DFT results

According to LDA, the (100) surface of GaAl (Aem2) (9.1 Å film) (remark: doubtful) has a N(E) within ~0.2 eV of EF of 0.259 states/eV per atom.
According to PBE, Sn₂Au(111) (Fm3̄m, No. 225) (15.3 Å film) (remark: doubtful) has a N(E) within ~0.2 eV of EF of 0.530 states/eV per atom.
At the PBE+D3(BJ) level, BiAuAsBr (R3m, No. 160) shows a N(E) within ~0.2 eV of EF of 0.140 states/eV per atom.
At the r²SCAN level, α-Ta₂C(101̄0) (10.7 Å film) shows a N(E) within ~0.2 eV of EF of 0.568 states/eV per atom.